Simulation summary

Q: What does TASK give for the V_O + 2H defect close to the interface of Al2O3 on In0.5Ga0.5As(001) with cation termination (0.1 Å into the In0.5Ga0.5As from interface 1, the upper cation-terminated (001) face of In0.5Ga0.5As against Al2O3) (remark: one site in one model; shallow levels aren't counted)?
A: The stable charge state at the VBM of In0.5Ga0.5As is 2 e and the stable charge q at the In0.5Ga0.5As conduction-band edge Fermi level position is 0.00 e.